Zr$_3$CN$_2$ (space group P-3m1), Ta dopant on a Zr site (next to 6 N), site fraction 1/12
functional: GGA-PBEsol
substitution energy: 1.7 eV

In$_3$GaAl$_2$N$_6$ (space group P3m1), Sc dopant on an In site (site 3 of 3), site fraction 1/9
functional: LDA
remark: doubtful: it includes the strain energy of another functional's geometry
substitution energy: -3.8 eV

wurtzite ZnS (space group P63mc), N substituting for S, 1 in 18
functional: PET-MAD-S 1.6 (machine-learned potential)
substitution energy: 3.1 eV

WSiC$_2$ (space group P3m1), P dopant on a C site (next to 4 Si), site fraction 1/16
functional: LDA
remark: doubtful: it includes the strain energy of another functional's geometry
substitution energy: 0.8 eV

CaN$_2$ (space group I4/mmm), Sr dopant on a Ca site, site fraction 1/8
functional: GGA-PBE
remark: doubtful: it includes the strain energy of another functional's geometry
substitution energy: 0.2 eV

ScGa$_2$AlO$_6$ (space group R3), Zn dopant on a Ga site (site 2 of 2), site fraction 1/8
functional: optB88-vdW
remark: doubtful: it includes the strain energy of another functional's geometry
substitution energy: 2.5 eV

MgCNi3 (space group Pm-3m), P substituting for C, 1 in 8
functional: GGA-PBE
remark: doubtful: it includes the strain energy of another functional's geometry
substitution energy: -0.5 eV

low cristobalite (SiO$_2$), Ge dopant on a Si site, site fraction 1/8
functional: LDA
remark: doubtful: it includes the strain energy of another functional's geometry
substitution energy: 3.4 eV

GeSi2 (space group P3m1), P substituting for Si (next to 4 Si), 1 in 36
functional: GGA-PBE
remark: doubtful: it includes the strain energy of another functional's geometry
substitution energy: 0.4 eV

CdIn$_2$O$_4$ (space group I4$_1$/amd), P dopant on an O site, site fraction 1/16
functional: SevenNet-l3i5 (machine-learned potential)
substitution energy: 3.9 eV

LiAlO$_2$ (space group P4$_1$2$_1$2), Ga dopant on an Al site, site fraction 1/8
functional: r²SCAN
substitution energy: 3.1 eV

TaTi$_3$Si$_4$ (space group Pmmm), Mg dopant on a Ti site (site 1 of 3), site fraction 1/12
functional: PET-OMat-S (machine-learned potential)
substitution energy: 1.7 eV

Hf$_3$As$_2$S$_3$ (space group P-62m), P dopant on an As site, site fraction 1/6
functional: GGA-PBE
substitution energy: -0.1 eV

ZnGa$_2$O$_4$ (space group I4$_1$/amd), Al dopant on a Zn site, site fraction 1/4
functional: GGA-PBEsol
substitution energy: -1.5 eV

In$_2$PSb (space group R3m), Mg dopant on an In site (next to 1 P and 3 Sb), site fraction 1/14
functional: GGA-PBEsol
substitution energy: -0.1 eV

moissanite-6H (SiC), N dopant on a C site (site 3 of 3), site fraction 1/24
functional: GGA-PBE
substitution energy: 0.0 eV